Calculated properties

Compound & Space group & Case & Functional & Remark & Result \\
\hline
Al2O3(1-102) (α phase, clean surface) & - & ordered monolayer of the sulfonic acid C18H38O3S (R-SO3H → RSO3* + H*, R = octadecyl, H* on a surface anion) & rev-vdW-DF2 & this kind of calculation missed its lab check & packing density with the lowest energy per molecule (out of 2.74 and 4.11) 4.11 molecules/nm² \\
H2O adsorbed on CO-precovered Ir(111) with 7.8 CO per nm² & - & supercell area of 1.03 nm² & rev-vdW-DF2 & this method missed its lab check on clean surfaces; it binds differently on the clean surface & change in adsorption energy from the clean surface (positive if weaker) 0.24 eV \\
alpha-quartz silica & P3221, trigonal & fluorine-nitrogen pair (F_{i}–N_{O}), M_tot = 1 μ_B at q = -1, M_tot = 0 μ_B at q = -2 & HISS & it has rearranged away from the named sites; the pair isn't bound at some charges; one vibration describes it poorly; such barriers missed their lab check, and real ones can be far lower & classical capture barrier from the configuration-coordinate curves (electron capture at charge -1) 0.39 eV; Marcus capture barrier (electron capture at charge -1) 0.22 eV \\
the reaction CH4* → CH3* + H* on Si-terminated CoSi2(111) precovered with 5.4 CH3 per nm² & - & 1.12 nm² cell & harmonic transition-state theory on rev-vdW-DF2 & this method missed its lab check on clean surfaces' barriers; the surface itself rearranges; the layer rearranges into a lower form than its reference & log10 of the backward rate constant in s⁻¹ (300 °C, per site at unit coverages) -3.0 \\
SiH2Cl2* decomposition to SiH2Cl* + Cl* over Co/Si-terminated CoSi(100) with 13.7 atoms/nm² of predeposited silicon & - & supercell area of 1.17 nm² & rev-vdW-DF2 & this method missed its lab check on clean surfaces' barriers; it binds differently on the clean surface & energy of the transition state less that on the clean surface, both relative to the gas 1.45 eV \\
amorphous Ga-Zn oxide (Ga:Zn = 2:1) & - & Ga atom (bonded to 4 O; 3.44 Å from the defect) at an O vacancy holding two H (charge +2; as one H on metal and a hydroxyl; the missing O was bonded to 2 Ga and 2 Zn; nearest metals Ga at 1.7 Å, Ga at 2.3 Å, Zn at 2.4 Å, Zn at 2.5 Å and Ga at 3.5 Å) & HSE06 on r²SCAN geometries & such values missed their lab check; a learned potential made the glass & quadrupole coupling C_Q of ⁷¹Ga 23.2 MHz \\
the reaction Ru(Me-amd)2* → Ru(Me-amd)* + Me-amd* on Al/Ru-terminated RuAl(110) & - & Me-amd: N,N'-dimethylacetamidinate & optB88-vdW//rev-vdW-DF2 & this method puts whole depositions too far uphill & reaction energy (each species adsorbed separately) 0.47 eV \\
cubic rhodium & Fm-3m, cubic & vacancy-carbon pair (v_{Rh}–C_{i}) & RPBE & not checked against measurements & formation energy relative to that of C's most stable site 1.28 eV \\
parallel bilayer of Bi2Se3 in AbCaB BcAbC stacking & - & stacking listed bottom to top, anions in uppercase & r²SCAN+rVV10 & not checked against measurements & energy relative to AbCaB CaBcA stacking 113.03 meV per unit cell; interlayer spacing between the facing atomic planes 3.700 Å \\
conversion of HF + SiF3(Ge(GeH3)3) to SiF4 + GeH(GeH3)3 in water & - & undissociated solutes at 1 mol L⁻¹ in pure water, no explicit solvent molecules & LC-ωPBE-D3(BJ)/SMD//B3LYP-D4 & checked against only a few measurements; the continuum hydrates HF too weakly & Gibbs energy of reaction at 25 °C -87.4 kJ/mol \\
In-Ga-Zn oxide (amorphous, 1:4:1 metal atomic ratio) & - & O atom (bonded to 2 Ga and 1 Zn at 1.86 to 1.91 Å), pristine structure from quench run 7 & r2SCAN meta-GGA & such values missed their lab check; a learned potential made the glass & quadrupole coupling C_Q of ¹⁷O 5.77 MHz; field-gradient asymmetry η 0.48 \\
gas-phase insertion Si(CH3)3(N(CH3)2) + SiHCl → CH3N(CH3)Si(CH3)2SiHClCH3 & - & - & ωB97M-V//ωB97X-D3(BJ) & - & reaction enthalpy at 298 K -177.8 kJ/mol; Gibbs energy of reaction at 100 °C and 1 bar -114.2 kJ/mol; Gibbs energy of reaction at 200 °C and 1 bar -96.5 kJ/mol; Gibbs energy of reaction at 300 °C and 1 bar -78.9 kJ/mol; Gibbs energy of reaction at 400 °C and 1 bar -61.3 kJ/mol \\